At the PBEsol on HSE06 geometries level, an Y_Hf center in HfO₂ (Pca2₁) (charge 0, spin 1/2, about C1 symmetry, nucleus: Hf with 7 O at 2.02 to 2.22 Å, 2.2 Å from the atom with the most spin) (remark: a lower, rearranged state exists; the defect's images may have set the spin's place; the electron may be partly the host's own; the isotropic part lacks core polarization) shows a ¹⁷⁷Hf Fermi contact hyperfine interaction of -16.3 MHz and an axial part (A∥ − A_iso)/2 of the ¹⁷⁷Hf hyperfine tensor of -0.36 MHz.
At the harmonic transition-state theory on rev-vdW-DF2 level, the reaction Ru(CO)₅* + O* → Ru(CO)₄* + CO₂* on the Ru(0001) surface (remark: this method missed its lab check on barriers; a ligand is bound by another atom than usual; the barrier may be far too high, as the path may not begin at the reactant's lowest pose; the path's real top is probably higher; only an estimate, as no saddle converged) shows a log10(k_f/s⁻¹) at 200 °C, per site at unit coverages of -4.0, a log10(k_f/s⁻¹) at 300 °C, per site at unit coverages of -1.2, a log10(k_f/s⁻¹) at 400 °C, per site at unit coverages of 0.8 and a log10 k_b (s⁻¹ per site, unit coverages) at 300 °C of 9.2.
At the r2SCAN+rVV10 level, a gain peak (mostly the antisymmetric C-H stretch of CH2 bonded to C and Zn) in the infrared difference spectrum (after less before, reacting groups only, field normal to the surface, 20 cm-1 line width) of the step Hf-O-H* + ZnEt2 → Hf-O-ZnEt* + C2H6 (earlier: HfCl4 binds at O-H and loses Cl as HCl, then H2O replaces the grafted group's Cl with OH, releasing HCl (three times)) on OH-terminated α-cristobalite SiO₂(101) with 4.9 single Si-OH groups per nm² (1.6 nm² surface cell) (remark: such values missed their lab check in r2SCAN+rVV10; the product may have lower forms) shows a vibrational frequency in the harmonic approximation of 3055 1/cm.
According to rev-vdW-DF2, IrF6 adsorbed on Ir(111) precovered with 7.8 O per nm² (1.03 nm² cell) (remark: this method missed its lab check on clean surfaces) has an E_ads (negative if bound) of -1.55 eV and a shift in adsorption energy vs. the clean surface (positive if weaker) of 0.79 eV.
According to r2SCAN+rVV10, the etch step Cl2(g) → Cl (on a further Si and a further Si) + Cl (on the site's own Si), with the surface's Si-Si parted (the first reaction of Cl2 near the Si-Si back bond of (*Si)2SiF2; once the site has reacted with 1 F2) on fluorine-passivated Si(100)-2×1 surface with one fluorine atom on each dimer atom (cell area 1.18 nm²) (remark: so low a frequency is only rough) has a lower bound on the magnitude of the TS imaginary frequency of 94 1/cm.
According to HSE06, a nearest-neighbor Si_Al–Si_Al pair in corundum (Al₂O₃) (charge +1, spin 1/2, about C1 symmetry, nucleus: Si with 3 O at 1.70 to 1.73 Å, part of the defect and with the most spin) (remark: this charge is never the stable one; the isotropic part lacks core polarization) has an isotropic ²⁹Si hyperfine parameter A_iso of -2387 MHz and an anisotropic HF interaction constant b for ²⁹Si (defined by A∥ = a + 2b) of -49.2 MHz.